Simulation summary

* crystal of GaAs with magnesium doping of 10^17.05 per cm³, thermally annealed at 600 °C following 800 °C growth at anion share 0.7 under hydrogen at 10^−4 bar: our DFT code (r²SCAN) log₁₀(p/cm⁻³) 17.03, log10 of the compensating charge density in cm⁻³ 13.42, chemical potential excess over saturation -0.879 eV
* Be-doped GaAs (10^19.72 cm⁻³) grown at 1000 °C with an anion share of 0.7: HSE (33% exact exchange) defect energies in mass action log₁₀(p/cm⁻³) 19.72, log10 of the compensating charge density in cm⁻³ 17.22, chemical potential excess over saturation -0.189 eV
* GaSb, doped with 10^16.5 cm⁻³ Zn and 10^15 cm⁻³ O, grown at 700 °C with anion share 0.05: VASP (PBEsol) log₁₀(p/cm⁻³) 19.73, log10 of the compensating charge density in cm⁻³ 15.83, solid solubility as log10(atoms/cm³) 11.73, chemical potential excess over saturation 0.411 eV
* 4H-SiC, doped with 10^20.7 cm⁻³ Al, grown at 2200 °C with anion share 1 and 10^−3 bar of hydrogen, annealed at 1250 °C: VASP (PBEsol) (remark: hydrogen from H2 or its compound with the anion, whichever gives it the lower chemical potential) log₁₀(p/cm⁻³) 20.70, thermal ionisation energy of the acceptor 0.160 eV, chemical potential excess over saturation -0.00406 eV
* lithium-doped CuI containing 20 mol% CuBr, with a dopant concentration of 10^17.3 cm⁻³, grown at 350 °C and anion share 0.8: VASP (PBEsol with hybrid band edges) log₁₀(p/cm⁻³) 18.92, log10 of the compensating charge density in cm⁻³ 18.42
* CuBr, doped with 10^15.1 cm⁻³ Li, grown at 280 °C with anion share 1: VASP (PBEsol with hybrid band edges) log₁₀(p/cm⁻³) 15.93, thermal ionisation energy of the acceptor 0.238 eV, log10 of the compensating charge density in cm⁻³ 19.74, chemical potential excess over saturation -0.761 eV
* crystal of BP with beryllium doping of 10^19.2 per cm³, thermally annealed at 925 °C following 1100 °C growth at anion share 0.8 under hydrogen at 10^−2 bar: VASP (PBEsol) log₁₀(p/cm⁻³) 19.20, thermal ionisation energy of the acceptor 0.0710 eV, solid solubility as log10(atoms/cm³) 19.09, chemical potential excess over saturation 0.0439 eV
* Zn-doped GaAs (10^19.8 cm⁻³) grown at 695 °C with an anion share of 0.9: VASP (PBEsol with hybrid band edges) log₁₀(p/cm⁻³) 19.77, thermal ionisation energy of the acceptor 0.0223 eV, chemical potential excess over saturation -0.0247 eV
* CuInSe₂:Zn ([Zn] = 10^17.2 cm⁻³, growth temperature 600 °C, anion share 1, Cu share 0.8): VASP (PBEsol with hybrid band edges) log₁₀(p/cm⁻³) 17.07, thermal ionisation energy of the acceptor 0.0386 eV, chemical potential excess over saturation -0.801 eV
* Na-doped ZnTe (10^19.5 cm⁻³) grown at 1000 °C with an anion share of 1: VASP (PBEsol) log₁₀(p/cm⁻³) 19.64, log10 of the compensating charge density in cm⁻³ 17.96
* InAs with 47% GaAs, doped with 10^19.15 cm⁻³ Be, grown at 900 °C with anion share 0.58: VASP (PBEsol with hybrid band edges) log₁₀(p/cm⁻³) 19.15, thermal ionisation energy of the acceptor 0.0173 eV, log10 of the compensating charge density in cm⁻³ 16.69, chemical potential excess over saturation -0.337 eV
* InAs with 47% GaAs, doped with 10^18.6 cm⁻³ Zn, grown at 700 °C with anion share 0.3: VASP (PBEsol with hybrid band edges) log₁₀(p/cm⁻³) 18.60, thermal ionisation energy of the acceptor 0.0190 eV, log10 of the compensating charge density in cm⁻³ 15.37, solid solubility as log10(atoms/cm³) 19.71, chemical potential excess over saturation -0.354 eV
* Nb-doped WS₂ (10^19.8 cm⁻³) grown at 1100 °C with an anion share of 0.76: HSE06 defect energies with mass action log₁₀(p/cm⁻³) 18.73, solid solubility as log10(atoms/cm³) 20.63, chemical potential excess over saturation -0.671 eV
* GaAs, doped with 10^19.21 cm⁻³ C, grown at 950 °C with anion share 0.45 and 10^−1 bar of hydrogen, annealed at 550 °C: our DFT code (r²SCAN) log₁₀(p/cm⁻³) 19.18, thermal ionisation energy of the acceptor 0.0202 eV, log10 of the compensating charge density in cm⁻³ 17.54, chemical potential excess over saturation 1.32 eV
* Cd-doped GaSe (10^17.4 cm⁻³) grown at 750 °C with an anion share of 1: HSE06 defect energies in mass action log₁₀(p/cm⁻³) 16.03, log10 of the compensating charge density in cm⁻³ 14.55, solid solubility as log10(atoms/cm³) 16.74, chemical potential excess over saturation 0.248 eV
* Cd-doped InSe (10^17.1 cm⁻³) grown at 570 °C with an anion share of 1: our DFT code (r²SCAN) log₁₀(p/cm⁻³) 17.03, log10 of the compensating charge density in cm⁻³ 14.11, solid solubility as log10(atoms/cm³) 17.16, chemical potential excess over saturation -0.0120 eV
* zinc-doped GaP containing 45 mol% InP, with a dopant concentration of 10^18.75 cm⁻³, after growth in 10^−1 bar of hydrogen at 1000 °C and anion share 0.75 followed by annealing at 475 °C: VASP (PBEsol) log₁₀(p/cm⁻³) 18.75, thermal ionisation energy of the acceptor 0.0371 eV, log10 of the compensating charge density in cm⁻³ 15.89, chemical potential excess over saturation -0.526 eV
* zinc-doped silicon with a dopant concentration of 10^16.9 cm⁻³, grown at 1100 °C under a hydrogen partial pressure of 10^−2 bar and subsequently annealed at 675 °C: VASP (PBEsol with hybrid band edges) log₁₀(p/cm⁻³) 16.70, chemical potential excess over saturation 0.0363 eV
* Na-doped SnS (10^19.85 cm⁻³) grown at 450 °C with an anion share of 1: our DFT code (r²SCAN) log₁₀(p/cm⁻³) 20.04, log10 of the compensating charge density in cm⁻³ 13.44, solid solubility as log10(atoms/cm³) 20.40, chemical potential excess over saturation -0.178 eV
* WSe2, doped with 10^20.6 cm⁻³ Nb, grown at 1100 °C with anion share 0.76: VASP (PBEsol with hybrid band edges) log₁₀(p/cm⁻³) 20.60, solid solubility as log10(atoms/cm³) 20.83, chemical potential excess over saturation -0.152 eV
* solid solution of 10% GaP in GaAs, grown with anion share 0.7 at 850 °C and doped with 10^17.9 carbon atoms per cm³: our DFT code (r²SCAN) log₁₀(p/cm⁻³) 17.84, log10 of the compensating charge density in cm⁻³ 14.9, chemical potential excess over saturation 1.23 eV
* Si with 5% Ge, doped with 10^20.3 cm⁻³ B, grown at 650 °C with 10^−1 bar of hydrogen, annealed at 300 °C: our DFT code (r²SCAN) log₁₀(p/cm⁻³) 20.30, chemical potential excess over saturation 0.512 eV
* Si-doped BP (10^19.3 cm⁻³) grown at 1100 °C with an anion share of 0: our DFT code (r²SCAN) log₁₀(p/cm⁻³) 19.30, thermal ionisation energy of the acceptor 0.0762 eV, log10 of the compensating charge density in cm⁻³ 15.65, chemical potential excess over saturation -0.0974 eV
* crystal of BAs with beryllium doping of 10^18.78 per cm³, thermally annealed at 700 °C following 700 °C growth at anion share 0.5 under hydrogen at 10^−1 bar: our DFT code (r²SCAN) log₁₀(p/cm⁻³) 18.78, solid solubility as log10(atoms/cm³) 19.00, chemical potential excess over saturation -0.0873 eV